First-principles data

Q: What does r²SCAN give for Ba<sub>2</sub>CaO<sub>5</sub>Si [P-42m] (remark: doubtful: the cell and its end members may not have kept one structure)?
A: The E<sub>mix</sub> (ref. Ba<sub>3</sub>SiO<sub>5</sub> and Ca<sub>3</sub>SiO<sub>5</sub>, both P-43m) is 61.47 meV atom⁻¹.